Calculated properties

Q: What does PBEsol on HSE06 geometries give for a F_O-Ti_Hf pair in monoclinic HfO2 (charge 0, spin 1/2, on the O site with 3 Hf at a mean 2.08 Å, about C1 symmetry, nucleus: O with 1 Ti at 2.10 Å and 3 Hf at 2.13 to 2.23 Å, 2.1 Å from the atom with the most spin)?
A: The isotropic hyperfine parameter a for ¹⁷O is 3.46 MHz, the ¹⁷O dipolar hyperfine coupling T (A∥ = a_iso + 2T) is -2.42 MHz, the e²qQ/h for ¹⁷O is -1.12 MHz and the spin density integrated over the atom's Voronoi cell is 0.018 electrons.